| formula | symmetry | system | method | remark | result |
|---|---|---|---|---|---|
| scandium gold vanadium oxide ScAuV2O7 | C2, monoclinic | - | PET-OMat-S+D3(BJ) (machine-learned potential) | - | GH 32.35 GPa; polycrystalline Young's modulus (Hill) 82.63 GPa; VRH Poisson's ratio 0.277; aggregate compressional wave velocity VP 4.613 km s⁻¹; isotropic aggregate VS 2.561 km s⁻¹; θD from elastic constants 352.8 K |
| lithium uranium oxide Li2UO3 | C2/m, monoclinic | - | HSE | - | net spin moment 0.33 μ_B/atom |
| intermetallic Ti4MnAg3 | P4/mmm, tetragonal | - | HSE | - | net spin moment 0.30 μ_B/atom |
| intermetallic Ir3Co | Imm2, orthorhombic | ferromagnetic alignment | GGA-PBEsol | - | net spin moment 0.60 μ_B/atom |
| Nb7Co6 | R-3m | at 12 GPa | r²SCAN | - | lattice constant a 4.871 Å; lattice parameter c 25.45 Å; mass density 9.563 g/cm³; mean nearest-neighbour distance 2.486 Å; shortest Nb–neighbor distance in the first coordination shell 2.459 Å; maximum distance from Nb to its first-shell neighbors 3.091 Å |
| Kr (krypton) | P63/mmc, hexagonal | pressure: 8 GPa | r²SCAN+D3(BJ) | - | volume 28.5 Å³/atom |
| Al2SeS | P21/m, monoclinic | at the lattice parameters of Ga2SeS | rev-vdW-DF2 | - | calculated smallest direct gap 1.913 eV |
| Ge2SeTe | P4/mmm, tetragonal | - | r²SCAN | - | lattice constant a 4.106 Å; lattice parameter c 5.805 Å; mass density 5.968 g/cm³; mean nearest-neighbour distance 2.903 Å |
| NiAs-type NbS | P63/mmc | - | DFT-LDA | - | average DOS within approximately ±0.2 eV of the Fermi level 0.640 states/eV per atom; average vF 5.287 10⁵ m/s |
| intermetallic Mn3NbZn8 | P3m1, trigonal | - | PET-OMat-S (machine-learned potential) | - | volume 14.6 Å³/atom |
| CaSb | P63/mmc | +3% biaxial strain in the (0001) plane | SG4 | doubtful: the k-mesh, or the interpolation on it, may be too coarse | E_strain 15.49 meV atom⁻¹; mean biaxial stress (tension positive) 2.453 GPa |
| Sr2IrInO6 | C2/m | +1.5% biaxial strain in the (001) plane, other dimensions held | r²SCAN | - | net spin moment 0.20 μ_B/atom |